compound; symmetry; functional; remark; result
ZnPu2F8; C2/m, monoclinic; r²SCAN+U; -; "number of electrons in occupied 2p states per F atom 5.6; centre of gravity of the occupied F 2p states with respect to the top of the valence band -5.40 eV"
I-AuBr; I41/amd, tetragonal; r²SCAN+rVV10; -; splitting of the top two valence bands 0.46 eV
C26H22Cu3N8O10; P-1, triclinic; r²SCAN+rVV10; -; "mean Bader basin volume V_Bader of Cu 12.4 Å^3; mean Bader basin volume V_Bader of C 8.9 Å^3; mean Bader basin volume V_Bader of O 17.3 Å^3; mean Bader basin volume V_Bader of N 12.9 Å^3; mean Bader basin volume V_Bader of H 5.1 Å^3"
NiSb2O6; P321, trigonal; r²SCAN+U; -; "minimum antimony–oxygen bond distance d_min 1.97 Å; minimum nickel–oxygen bond distance d_min 2.01 Å"
EuNi2Ga3; Cmcm; r²SCAN; -; "normalized volume derivative of the magnetic moment, (V/M)(dM/dV) 0.06; bulk modulus (K) 97.9 GPa"
Na2UPu2S6; C2/m, monoclinic; r²SCAN+rVV10; -; "number of electrons in occupied 3p states per S atom 4.6; centre of gravity of the occupied S 3p states with respect to the top of the valence band -3.24 eV"
TiNiZn3; Pm-3m, cubic; r²SCAN; metallic, and in good metals electrons carry most of the heat; "Pugh ratio (K/G) 1.97; compressional wave velocity 5.54 km s⁻¹; speed of sound (transverse waves) 3.05 km s⁻¹; Debye velocity 3.39 km s⁻¹; θ_Debye 423 K; glass limit of κ_lat 1.1 W m⁻¹ K⁻¹"
AcFePoO6; P-31c, trigonal; r²SCAN+U; -; net magnetization 0.00 μ_B/atom
Cs3NaZn2F8; P-3m1, trigonal; r²SCAN; -; formation energy -2.81 eV atom⁻¹
Mn3Fe; P4/mmm; r²SCAN; -; "C11 225 GPa; C12 -2.6 GPa; C13 59.5 GPa; C33 127 GPa; C44 101 GPa; C66 47.6 GPa"
Li2BaGeSe3S; Cm, monoclinic; r²SCAN+rVV10; -; "centre of gravity of the occupied Se 4p states with respect to the top of the valence band -1.73 eV; number of electrons in occupied 3p states per S atom 5.0; centre of gravity of the occupied S 3p states with respect to the top of the valence band -2.09 eV"
CaRh2Ga3; Cmcm; r²SCAN; -; "interband contribution to ε2 at 3 eV 7.4; interband contribution to ε2 at 5 eV 6.8"
Rb2CmCl5; Pnma, orthorhombic; r²SCAN+rVV10; -; formation energy -2.52 eV atom⁻¹
YMg5Rh2; Immm, orthorhombic; r²SCAN; -; "energy width ΔE of the hyperbolic window 0.00 eV; mean ε2 over 800–2500 nm (interband only, no Drude term) 46"
Zr5Mn4Au; P4/mmm, tetragonal; r²SCAN; -; net magnetization 0.00 μ_B/atom
Ti4Fe3Ni; Pmmm, orthorhombic; r²SCAN; -; "ε′(633 nm) 3.4; imaginary part of the dielectric constant at a wavelength of 633 nm 23"